First-principles data

r2SCAN meta-GGA gives KBaNbO4 (space group P-1) a crystallographic density Dx of 4.24 g/cm^3 and an E_coh of 5.82 eV/atom.

r²SCAN+rVV10 predicts that HgAuBr3 (space group Cc) has a crystallographic density Dx of 7.10 g/cm^3, a signed distance to the hull of all other phases (positive above) of 72 meV per atom and an E_coh of 2.10 eV/atom.

r2SCAN meta-GGA gives K₇Ni₃O₆ (space group #123) a maximum magnetic moment on an individual atom of 1.28 μB.

DFT (PBE) predicts that CoFeO3 (space group R-3) has an atomic volume of 9 A^3/atom.

HSE06 hybrid DFT gives SrV2O6 (space group Pmn21) a calculated VBM–CBM gap of 4.5 eV.

r²SCAN+rVV10 gives YO(OH) (space group Cmc21) a formation energy of -2.9 eV/atom.

HSE06 hybrid DFT gives Na₂PbCdO₄ (space group #12) a calculated VBM–CBM gap of 2.0 eV.

r²SCAN+U predicts that Li3Ni4NbO8 (space group C2/m) has a magnetic moment per atom of 0.2 μ_B/atom.

r²SCAN+U predicts that Mg₂NiFeO₄ (space group #74) has a crystallographic density Dx of 4.96 g/cm^3 and a signed distance to the hull of all other phases (positive above) of 45 meV per atom.

r2SCAN meta-GGA predicts that TiTcAl₆ (space group #123) has an atomic volume of 15 A^3/atom.

r2SCAN meta-GGA gives Ce₃Co₇P₅ (space group #119) a formation energy of -0.9 eV/atom.

HSE06 hybrid DFT gives Rb4Au2Te (space group I4/mmm) a calculated VBM–CBM gap of 2.1 eV.

r2SCAN meta-GGA gives B2 VRu a crystallographic density Dx of 9.38 g/cm^3, an E_coh of 5.80 eV/atom and a D(EF) of 0.97 per eV per atom.

r2SCAN meta-GGA gives CdS₂O₇ (space group #5) a magnetic moment per atom of 0.0 μ_B/atom.

r²SCAN+rVV10 predicts that K₅As₂O₄(N₃)₃ (space group #1) (gap: HSE06, wavelength: 589, thickness: 500) has a calculated Kane energy at the minimum direct band gap of 0.17 eV.

DFT (PBE) gives Li3In (space group P21/m) an atomic volume of 19 A^3/atom.

DD-r²SCANH predicts that NaLiCO₃ (space group #1) has a smallest vertical gap relative to the band gap Eg, both from DD-r2SCANH of 0.00 eV.

r²SCAN+rVV10 predicts that Sn₅Sb₂Se₈ (space group #164) has a crystallographic density Dx of 6.04 g/cm^3, a signed distance to the hull of all other phases (positive above) of 37 meV per atom, an E_coh of 3.35 eV/atom and a D(EF) of 0.00 per eV per atom.

r²SCAN+U predicts that ZnFe5O8 (space group Pmma) has a calculated VBM–CBM gap of 0.2 eV.

r2SCAN meta-GGA gives YNiBi₂ (space group #129) an atomic volume of 24 A^3/atom.

PBEsol+DMFT at 600 K with a fixed double counting, paramagnetic predicts that Mg₃Co₄Ge₄ (space group #71) (double counting: fixed, kelvin: 600) has a calculated paramagnetic-phase band gap from dynamical mean-field theory of 0.0 eV, a mass renormalisation factor within DMFT of 1.5, a DMFT electronic specific heat coefficient per formula unit of 30.5 mJ/(mol K²), a largest long-lived local moment along one axis in paramagnetic DMFT of 0.3 μB and a maximum DMFT instantaneous local moment √⟨m_z²⟩ of 1.42 μB.

HSE06 hybrid DFT gives Sr₂RhH₅ (space group #129) a calculated VBM–CBM gap of 1.3 eV.

r²SCAN+U gives CrU(PO₄)₂ (space group #8) a crystallographic density Dx of 5.57 g/cm^3 and a signed distance to the hull of all other phases (positive above) of 61 meV per atom.

PBEsol+U+V gives BaCrCl₄ (space group #140) (element: Cr) an average U value from linear response theory of 5.86 eV, an average intersite interaction V with the ligands from linear-response theory of 0.49 eV and a d character of the VBM (PBEsol+U+V) of 4 %.

HSE06 with spin-orbit coupling gives LiBiTe2 (space group Fd-3m) a calculated VBM–CBM gap of 0.9 eV.

r2SCAN meta-GGA gives ScTiCo2 (space group Fm-3m) a formation energy of -0.3 eV/atom.

r2SCAN meta-GGA predicts that Ba₂ScPaO₆ (space group #225) (species: Pa2O5, start: crystal) has an energy to give off solid Pa2O5 of 3.86 eV per formula unit of Pa₂O₅ and a first-stage gravimetric Pa₂O₅ release capacity of 41.9 %.

r²SCAN+rVV10 predicts that RbSbAs (space group C2/m) has a formation energy of -0.4 eV/atom.

r²SCAN+rVV10 predicts that BaAgCu₂O₄ (space group #65) has a formation energy of -1.2 eV/atom.

r²SCAN with spin-orbit coupling in second variation predicts that RbMnCl₃ (space group #194) has an orbital moment mL of the most magnetic atom calculated with r²SCAN of 0.001 μB.

HSE06 hybrid DFT predicts that Li₃YBi₂ (space group #164) has a calculated VBM–CBM gap of 0.1 eV.

r²SCAN+U gives Bi₄NiCoO₈ (space group #2) a calculated VBM–CBM gap of 2.4 eV.